Sr(OH)Cl·4H2O [P-1, #2] was studied in r²SCAN+rVV10, where its nearest-neighbour O–H distance equals 0.97 Å, its nearest-neighbour H–Cl distance equals 2.17 Å and its nearest-neighbour Sr–O distance equals 2.56 Å. Within DFT (r2SCAN), CrIr [Cmmm] is found to have a dNN(Cr–Cr) of 2.39 Å and a nearest-neighbour Cr–Ir distance of 2.61 Å. Within r²SCAN+rVV10, Ag3Br5 [P-1, #2] is found to have a nearest-neighbour Ag–Br distance of 2.52 Å and a dNN(Br–Br) of 2.58 Å. Within DFT (r2SCAN), Mg2Ag3Au2 [C2/m, #12] is found to have a nearest-neighbour Mg–Au distance of 2.79 Å, a dNN(Ag–Ag) of 2.80 Å and a nearest-neighbour Mg–Ag distance of 2.83 Å. Within DFT (r2SCAN), NaVN2 [I-42d, #122] is found to have a nearest-neighbour V–N distance of 1.80 Å and a nearest-neighbour Na–N distance of 2.46 Å. Within r²SCAN+U+rVV10, KAgMnI4 [I-4, #82] is found to have a nearest-neighbour Mn–I distance of 2.77 Å, a nearest-neighbour Ag–I distance of 2.82 Å and a nearest-neighbour K–I distance of 3.47 Å. Ni5CuAl2 [I4/mmm, #139] was studied in DFT (r2SCAN), where its nearest-neighbour Ni–Al distance equals 2.49 Å, its nearest-neighbour Ni–Cu distance equals 2.49 Å and its dNN(Ni–Ni) equals 2.49 Å. Ti6IrTe2 [P-62m, #189] was studied in DFT (r2SCAN), where its nearest-neighbour Ti–Ir distance equals 2.52 Å and its nearest-neighbour Ti–Te distance equals 2.79 Å. Within r²SCAN+rVV10, HNO3 [P21/c, #14] is found to have a nearest-neighbour H–O distance of 1.01 Å and a nearest-neighbour N–O distance of 1.21 Å. La6PdAg [I4/mmm] was studied in DFT (r2SCAN), where its nearest-neighbour La–Ag distance equals 3.24 Å, its nearest-neighbour La–Pd distance equals 3.24 Å and its dNN(La–La) equals 3.62 Å. Within r²SCAN+rVV10, KTlReCl6 [P-31c, #163] is found to have a nearest-neighbour Re–Cl distance of 2.36 Å, a nearest-neighbour K–Cl distance of 3.11 Å and a nearest-neighbour Tl–Cl distance of 3.15 Å. Within DFT (r2SCAN), NiCu2Au [Pmmm, #47] is found to have a dNN(Cu–Cu) of 2.45 Å, a nearest-neighbour Ni–Cu distance of 2.49 Å and a nearest-neighbour Cu–Au distance of 2.66 Å.